Simulation summary

[DFT (r2SCAN)] Ag₃Bi₃AlS₈ (R3̄m): bulk resistivity times mean free path along the axis where the product is largest = 40.0 ×10⁻¹⁶ Ω m²
[r2SCAN+rVV10] TlZrH2Cl8 (C2/m): formation energy per atom = -1.32 eV atom⁻¹
[DFT (r2SCAN)] Ti3Ta (Cmcm): density of states at the Fermi energy = 1.10 per eV per atom
[DFT (r2SCAN)] Ti₄C₂BiAs (P6̄m2): Bi 6p PDOS per atom integrated over occupied states = 3.5, occupied Bi 6p band center relative to the Fermi level = -3.99 eV, As 4s PDOS per atom integrated over occupied states = 1.6, occupied As 4s band center relative to the Fermi level = -11.13 eV, As 4p PDOS per atom integrated over occupied states = 3.7, occupied As 4p band center relative to the Fermi level = -3.24 eV